First-principles data

L10 NiFe [P4/mmm], +2% uniaxial strain along [001] by GGA-PBEsol -> mean ε_trans -0.749 %
trigonal HgCdSSe [#156], +1.6% [0001] uniaxial strain by GGA-PBEsol -> mean ε_trans -0.501 %